Simulation summary

| formula | system | method | A_iso(¹³C) [MHz] | ¹³C anisotropic hyperfine parameter b (A∥ = a + 2b) [MHz] | Voronoi spin population of the atom [electrons] |
|---|---|---|---|---|---|
| cubic diamond (carbon) | Al–S defect pair (Al_C–S_C), charge 0, spin 1/2, about Cs symmetry, nucleus: C with 4 C at 1.48 to 1.55 Å, 2.64 Å from the atom with the most spin, mean of 2 alike | DD-PBE0 on HSE06 geometries | 8.60 | 2.84 | 0.024 |